First-principles data

A neutral Cu-on-Al antisite defect in Rh2CuAl [P4/mmm] (pure-element reservoirs, 32-atom supercell) was studied in PET-OMAD-S (machine-learned potential), where its formation energy equals 2.74 eV.
Mo5Sb4 [I4/m] was studied in r2SCAN+rVV10+SOC, where its density of states N(E) averaged over approximately EF ± 0.4 eV equals 0.569 states/eV per atom.
Within HISS, Mg4Au3Bi [R-3m] is found to have a density of states N(E) averaged over approximately EF ± 0.4 eV of 0.246 states/eV per atom.
A neutral Ge vacancy defect (4-fold site) in Ge2SiC [R3m] (periodic cell with 28 atoms) was studied in r²SCAN, where its average displacement of first-nearest-neighbor atoms away from the defect site equals -0.354 Å and its largest displacement of a host atom equals 0.440 Å.